{"formula": "ScNb2O6", "sg": "P21/c", "xc": "r2SCAN+rVV10", "remark": "the magnetic order is undecided", "net magnetic moment [μB per atom]": 0.10}
{"formula": "Nb₇B₄C₄", "sg": "Immm", "xc": "DFT (r2SCAN)", "resistivity at 300 K [μΩ cm]": 27.9}
{"formula": "A15 Mo3Al", "sg": "Pm-3n", "xc": "DFT (r2SCAN)", "bulk modulus [GPa]": 236}
{"formula": "Ta₃HfC₂", "sg": "P3̄m1", "case": "spin-orbit: if heavy", "xc": "Eliashberg theory (on r2SCAN's linear response, with PBEsol's spin-orbit correction)", "coherence length without defects in r2SCAN, with any correction for spin-orbit coupling [nm]": 211, "spread of the superconducting gap over the Fermi surface in r2SCAN, with any correction for spin-orbit coupling [%]": 68, "product of λ and the phonons' mean square energy in r2SCAN, with any correction for spin-orbit coupling [meV²]": 316}
{"formula": "Pd₅Se", "sg": "C2/m", "xc": "DFT (r2SCAN)", "ratio of the second-greatest to the greatest of the three principal plasma energies": 0.98, "share of sunlight that a flat surface absorbs [%]": 36, "transmittance of daylight through a film 10 nm thick [%]": 23, "plasmonic quality −ε1/ε2 at 633 nm": 0.38, "reflectance at 633 nm [%]": 63, "contrast of the reflectance between polarisations at 633 nm [points]": 4}
{"formula": "Mn₁₂Ge₅", "sg": "R32", "xc": "DFT (r2SCAN)", "redness a* less yellowness b*": -3.6}
{"formula": "W₃TaZrHf", "sg": "R3m", "case": "(213̄1) face", "xc": "DFT (r2SCAN)", "surface energy [J/m²]": 3.13}
{"formula": "CoSb2O6", "sg": "P-31m", "xc": "DFT (r2SCAN)", "bulk modulus [GPa]": 146}
{"formula": "W₃Ca₂O₈", "sg": "Cm", "xc": "r2SCAN+U", "calculated least direct gap [eV]": 1.97}
{"formula": "TiMgDy₂O₆", "sg": "P2₁/c", "xc": "r2SCAN+rVV10", "density [g/cm³]": 7.35, "energy above competing phases [meV/atom]": -21}
{"formula": "MgCu₂SiSe₂S₂", "sg": "Pmn2₁", "xc": "r2SCAN, of the electrons alone, at long wavelengths", "birefringence": 0.134, "refractive index": 2.556}
{"formula": "calcium indate (CaIn₂O₄)", "sg": "Pnma", "xc": "DFT (r2SCAN)", "formation energy [eV per atom]": -2.26}
{"formula": "TmLu2Fe9", "sg": "R-3m", "xc": "DFT (r2SCAN)", "density [g/cm³]": 9.37, "energy above competing phases [meV/atom]": 18, "states at Fermi level [per eV per atom]": 0.52}
{"formula": "Ge₃As₂P", "sg": "C2/m", "xc": "DFT (r2SCAN)", "volume [Å³ per atom]": 24.1}
{"formula": "La4Te3S", "sg": "R-3m", "xc": "r2SCAN+rVV10", "formation energy [eV per atom]": -1.98}
{"formula": "NiScBC", "sg": "P4/nmm", "xc": "DFT-PBEsol", "density [g/cm³]": 5.04, "energy above competing phases [meV/atom]": 9, "states at Fermi level [per eV per atom]": 0.20}
{"formula": "Cu₃AsTe₄", "sg": "I4̄2m", "case": "(1 0 2) face", "xc": "DFT (r2SCAN)", "work function [eV]": 5.13}
{"formula": "InYCa", "sg": "P6₃/mmc", "xc": "isotropic Eliashberg theory in PBEsol", "superconducting temperature by isotropic Eliashberg theory [K]": 0.0}
{"formula": "Os₂Eu₂B₂C", "sg": "C2/m", "xc": "DFT (r2SCAN)", "density [g/cm³]": 10.28, "energy above competing phases [meV/atom]": -15, "cohesive energy [eV/atom]": 6.17, "states at Fermi level [per eV per atom]": 0.63}
{"formula": "AgCa₂Sr", "sg": "Cmcm", "case": "start: r²SCAN", "xc": "G0W0@r2SCAN", "lifetime of electrons at 2 eV by G0W0 [fs]": 2.76, "inelastic mean free path of electrons at 2 eV by G0W0 [nm]": 0.7, "lifetime of holes at 2 eV by G0W0 [fs]": 1.9, "inelastic mean free path of holes at 2 eV by G0W0 [nm]": 0.9, "inelastic mean free path of electrons at 5 eV by G0W0 [nm]": 0.2}
{"formula": "BaCdF4", "sg": "I41/amd", "xc": "hybrid DFT (HSE06)", "calculated least direct gap [eV]": 6.48}
{"formula": "BiP₅", "sg": "P2₁/m", "xc": "DFT (r2SCAN)", "formation energy [eV per atom]": 0.04}
{"formula": "Sr4SnN4", "sg": "P-1", "case": "(101) surface", "xc": "r2SCAN+U", "surface energy [J/m²]": 0.82}
{"formula": "WMo", "sg": "Cmmm", "xc": "DFT (r2SCAN)", "shear modulus [GPa]": 144, "Young's modulus [GPa]": 372}